Simulation summary

OH-terminated m-HfO2(001) (7.6 bridging OH nm⁻²), surface O atom (bonded to H and 2 Hf, and to Hf of the adsorbate; level with the adsorbate-free surface's top heavy atom) beside intact adsorbed Hf(NMe2)4, coverage = 0.95/nm2 / HSE06 ΔSCF on r²SCAN+rVV10 geometries (remark: its lab check passed, but had no case like this; at best metastable, as a reacted form is lower) / O 1s BE (vs. E_vac of the adsorbate-free surface, one-point calibration to experiment): 536.87 eV / O 1s core-level shift with respect to the substrate line: 1.56 eV